DFT results

We ran LDA on chalcopyrite ZnGeP2 (space group I-42d, no. 122) and found that its arithmetic mean of the Voigt and Reuss shear moduli is 55.47 GPa, its Hill Young's modulus EH is 137.7 GPa, its elastic stiffness constant C11 is 140.5 GPa, its elastic stiffness constant C12 is 62.35 GPa, its elastic stiffness constant C13 is 63.37 GPa and its elastic stiffness constant C33 is 139.3 GPa.